Simulation summary

hybrid DFT (HSE06) predicts that K5Ag2Se2Cl3 (R-3m) has a calculated band gap of 1.58 eV.
hybrid DFT (HSE06) gives Ba3Dy4O9 (P-62c) (remark: 4f levels left out) a calculated band gap of 4.49 eV.
DFT-PBE gives CsTaS3 (Cmc21) a calculated band gap of 0.61 eV.
DFT (r2SCAN) gives Li2RhAs (F-43m) a calculated band gap of 0.00 eV.
hybrid DFT (HSE06) gives Na2ThF6 (P321) a calculated band gap of 9.07 eV.
hybrid DFT (HSE06) predicts that TlLuO2 (R-3m) has a calculated band gap of 1.96 eV.
DFT-PBEsol predicts that LiSmSe2 (R-3m) (remark: 4f levels left out) has a calculated band gap of 1.17 eV.
hybrid DFT (HSE06) predicts that BaZn2In2N4 (C2/m) has a calculated band gap of 1.24 eV.
r2SCAN+rVV10 predicts that K2NiBr6 (P-3m1) has a calculated band gap of 0.25 eV.
hybrid DFT (HSE06) predicts that KLu2PS2 (R-3m) has a calculated band gap of 1.43 eV.
hybrid DFT (HSE06) predicts that K2Ti(BO3)2 (R-3m) has a calculated band gap of 3.63 eV.
DFT-PBE gives Mn2GaC MAX phase (P63/mmc) a calculated band gap of 0.00 eV.